Simulation summary

Calculations on heterogenite-3R (CoO2H) with hybrid DFT (HSE06) yield a calculated direct gap Eg^dir of 4.23 eV and a density of 5.09 g/cm3. In experiments on it, the density is 4.92 g/cm³ (NaHF2 type, X-ray density, X-ray powder diffraction).
Calculations on Lu3InO6 (space group Cmc21) with hybrid DFT (HSE06) yield a calculated direct gap Eg^dir of 3.76 eV.
With hybrid DFT (HSE06), we obtain for tetragonal Na2ZnH4 (space group I-42d) a calculated direct gap Eg^dir of 4.61 eV.
Calculations on orthorhombic CoFeCl4 (space group Imma) with r2SCAN+rVV10 yield a calculated direct gap Eg^dir of 0.16 eV.
Calculations on K2CdSiS4 (space group I-42m) with HSEsol yield a calculated direct gap Eg^dir of 4.22 eV, a density of 3.07 g/cm3 and a signed distance to the hull of all other phases (positive above) of 28 meV per atom.
Calculations on monoclinic CsPSO6 (space group P2_1/m) with hybrid DFT (HSE06) yield a calculated direct gap Eg^dir of 7.07 eV.
With hybrid DFT (HSE06), we obtain for RbAgCdSe2 (space group I-4m2) a calculated direct gap Eg^dir of 1.63 eV.
Calculations on NaMgN (space group P63/mmc) with hybrid DFT (HSE06) yield a calculated direct gap Eg^dir of 1.12 eV.
Calculations on monoclinic CoSiO3 (space group C2/c) with r2SCAN+U yield a calculated direct gap Eg^dir of 3.22 eV.
Calculations on BeB2C2 (space group Pmc21) with DFT (r2SCAN) yield a calculated direct gap Eg^dir of 1.48 eV.
Calculations on monoclinic SrSiO2Se (space group Cm) with hybrid DFT (HSE06) yield a calculated direct gap Eg^dir of 4.40 eV.
With HSEsol, we obtain for KCdP (space group P4/nmm) a calculated direct gap Eg^dir of 1.27 eV, a density of 4.04 g/cm3 and a signed distance to the hull of all other phases (positive above) of -86 meV per atom.
With hybrid DFT (HSE06), we obtain for monoclinic NaCd3SeI5 (space group Cm) a calculated direct gap Eg^dir of 2.53 eV, a density of 4.10 g/cm3 and a signed distance to the hull of all other phases (positive above) of 33 meV per atom.
With HSEsol, we obtain for tetragonal K2CdSnS4 (space group I-42m) a calculated direct gap Eg^dir of 3.30 eV, a density of 3.66 g/cm3 and a signed distance to the hull of all other phases (positive above) of -6 meV per atom. Measurements on K2CdSnS4 (monoclinic) find a density of 3.209 g/cm³ (X-ray density).
With hybrid DFT (HSE06), we obtain for SnAs2S (space group Pmn21) a calculated direct gap Eg^dir of 1.00 eV.
With hybrid DFT (HSE06), we obtain for tetragonal LiRaSF (space group P4/nmm) a calculated direct gap Eg^dir of 4.73 eV.
With hybrid DFT (HSE06), we obtain for Rb2Mn3S4 (space group Fmmm) a calculated direct gap Eg^dir of 0.86 eV.
With hybrid DFT (HSE06), we obtain for hexagonal Na2MgSn (space group P6_3/mmc) a calculated direct gap Eg^dir of 0.50 eV.
With hybrid DFT (HSE06), we obtain for rhombohedral MnSb2Te4 (space group R-3m) a calculated direct gap Eg^dir of 0.76 eV.
Calculations on monoclinic NaMgAlO3 (space group C2/m) with hybrid DFT (HSE06) yield a calculated direct gap Eg^dir of 6.55 eV, a density of 3.64 g/cm3 and a signed distance to the hull of all other phases (positive above) of 90 meV per atom.
With DFT (r2SCAN), we obtain for double perovskite Ca2MnReO6 a calculated direct gap Eg^dir of 0.25 eV.
With r2SCAN+rVV10, we obtain for hexagonal Mg(OH)Cl (space group P6_3mc) a calculated direct gap Eg^dir of 5.15 eV.
With DFT (r2SCAN), we obtain for rhombohedral BaSr(CO3)2 (space group R-3c) a calculated direct gap Eg^dir of 5.07 eV.
Calculations on wolframite-type InVO4 (space group P2/c) with hybrid DFT (HSE06) yield a calculated direct gap Eg^dir of 3.04 eV.
With hybrid DFT (HSE06), we obtain for NiCr2S4 (space group C2/m) a calculated direct gap Eg^dir of 1.34 eV.
With hybrid DFT (HSE06), we obtain for LuZrTaO6 (space group Cm) a calculated direct gap Eg^dir of 5.27 eV, a density of 8.59 g/cm3 and a signed distance to the hull of all other phases (positive above) of 92 meV per atom.
With hybrid DFT (HSE06), we obtain for rhombohedral Al3O4Cl (space group R-3) a calculated direct gap Eg^dir of 5.64 eV.
With hybrid DFT (HSE06), we obtain for Li2ZnF4 (space group Fd-3m) a calculated direct gap Eg^dir of 7.57 eV.
Calculations on Hg2GeF6 (space group C2/m) with PBE0 yield a calculated direct gap Eg^dir of 4.53 eV, a density of 6.10 g/cm3 and a signed distance to the hull of all other phases (positive above) of 16 meV per atom.
With hybrid DFT (HSE06), we obtain for LiTl2ScCl6 (space group Fm-3m) a calculated direct gap Eg^dir of 5.28 eV.
With hybrid DFT (HSE06), we obtain for witherite (BaCO3) (space group Pnma) a calculated direct gap Eg^dir of 6.28 eV.
With hybrid DFT (HSE06), we obtain for zinc-blende InN a calculated direct gap Eg^dir of 0.47 eV. In the lab, it shows a band gap of 0.61 eV (zincblende, direct).